Calculated properties

rev-vdW-DF2 predicts that TiNF (titanium nitride fluoride) [Pmmn] has a magnetic moment of 0.00 μB/atom. DFT-r2SCAN gives Au4C9Pt2Ti12 [P-3m1] a mean atomic volume of 12.5 Å3/atom. r²SCAN+rVV10 gives Cs2CuLiMg2Te4 [C222] a mean atomic volume of 32.0 Å3/atom. DFT-HSE06 predicts that InIrLiTa [F-43m] has a computed bandgap energy of 1.56 eV. DFT-r2SCAN predicts that B2Ir2Ru (0001) [P6_3/mmc] has an E_surf of 2.23 J/m^2. DFT-r2SCAN gives Lu5N20Pd4Zr10 (112) [C2/m] an E_surf of 1.54 J/m^2. r²SCAN+rVV10 predicts that Bi2OSr3 [Cmcm] has a particle elongation (Gibbs–Wulff construction) of 1.02, a flatness of the equilibrium crystal habit of 1.18, a fraction of the Wulff shape covered by the predominant {hkl} family of 21 %, an area-averaged γ of the equilibrium crystal shape (ECS) of 0.67 J/m^2, a formation energy at a particle size of 5 nm of -1.503 eV/atom and a Wulff crystal sphericity of 0.95. r²SCAN+U gives GeO24V5Y6 [I-4m2] a mean atomic volume of 13.4 Å3/atom. DFT-r2SCAN predicts that HfNa8O18Si6 [R-3m] has a mean atomic volume of 12.2 Å3/atom. DFT-r2SCAN predicts that Au2Ca5Tl4 (310) [Pbam] has a workfunction of 3.32 eV. BEEF-vdW, on RPBE's structures predicts that Hf3S (010) [Cmcm] has a H adsorption energy (BEEF-vdW) of -1.09 eV. DFT-r2SCAN predicts that B2GaMo2 [P4/mbm] has a magnetic moment of 0.00 μB/atom. DFT-r2SCAN predicts that ordered Co3Ge0.4Si0.6 [P4/mmm] has a density of 8.30 g cm⁻³, a decomposition energy ΔE_d (compound minus competing phases) of 37 meV atom⁻¹, a cohesive energy (E_coh) of 4.76 eV/atom and a N(E_F) of 0.57 per eV per atom. optB86b-vdW predicts that Pa2Te9Th [P-1] has a magnetic moment of 0.00 μB/atom. DFT-r2SCAN predicts that wadeite-type O9Rb2Si3Ti has a density of 3.60 g cm⁻³, a decomposition energy ΔE_d (compound minus competing phases) of -36 meV atom⁻¹ and a cohesive energy (E_coh) of 6.02 eV/atom. DFT-r2SCAN predicts that NiPt3Si4 (10-2) [P2_1/m] (spin-paired calculation) has a workfunction of 4.98 eV. DFT-r2SCAN gives CoNi2Cu4 [R-3m] a modulus of rigidity (G) of 74 GPa and an E-modulus of 197 GPa. r²SCAN+rVV10 gives AlF31Mg3OZn12 [Cm] a density of 4.62 g cm⁻³, a decomposition energy ΔE_d (compound minus competing phases) of 19 meV atom⁻¹ and a cohesive energy (E_coh) of 4.15 eV/atom. DFT-HSE06 gives BiCo2SbS2 [P21] a computed smallest direct gap of 1.31 eV. DFT-r2SCAN gives PtSi2 [Pnnm] (element: Pt) an E_surf for the lowest-energy termination of the most easily formed face of 0.87 J/m^2, a work function of the most stable termination of the lowest-energy surface of 4.87 eV and a top-view Pt coverage of the most stable facet of 32 %. r²SCAN+rVV10 gives TaOBr3 (tantalum oxytribromide) [C2/m] a modulus of rigidity (G) of 17 GPa and an E-modulus of 41 GPa. DFT-r2SCAN predicts that Pd2SiY (101) [Pnma] has an E_surf of 1.43 J/m^2. r²SCAN+rVV10 predicts that wurtzite indium arsenide has a modulus of rigidity (G) of 28 GPa and an E-modulus of 72 GPa. Measurements on InAs (F-43m) find a shear modulus of 28 GPa and a Young's modulus of 74 GPa. r²SCAN+rVV10 gives H2MoN4Os [Pm] a formation energy per atom of -0.15 eV/atom. DFT-r2SCAN predicts that the (310) surface of Zr4N5 [I4/m] has a workfunction of 2.67 eV. DFT-r2SCAN predicts that ordered CsMg0.7Zn0.3As [C222] has a density of 4.48 g cm⁻³, a decomposition energy ΔE_d (compound minus competing phases) of 10 meV atom⁻¹ and a cohesive energy (E_coh) of 2.47 eV/atom. DFT-r2SCAN predicts that La3NSn [Cmcm] (remark: the magnetic order is undecided) has a magnetic moment of 0.18 μB/atom. B3LYP predicts that Cu16Ge7S32ThZn8 [Cm] has a formation energy per atom of -0.64 eV/atom. DFT-r2SCAN gives La4Y2Cu3P3O6 [Cmc21] a B_0 of 117 GPa. DD-r²SCANH with spin-orbit coupling predicts that defect chalcopyrite CdIn2Te4 [I-4] has a computed bandgap energy of 1.61 eV. When it is measured, the band gap is 1.15 eV (indirect). DFT-r2SCAN gives the (0001) surface of Mn2Os3Si [P-62m] a meta-GGA (r2SCAN) adsorption energy for *O of -1.00 eV, a meta-GGA (r2SCAN) adsorption energy for *N of -1.34 eV and an E_ads(N) − E_ads(O) (r2SCAN) of -0.34 eV. DFT-r2SCAN predicts that Pt3S8Ta4Te6 [P-3] has a density of 7.82 g cm⁻³, a decomposition energy ΔE_d (compound minus competing phases) of 7 meV atom⁻¹, a cohesive energy (E_coh) of 4.94 eV/atom and a N(E_F) of 0.25 per eV per atom.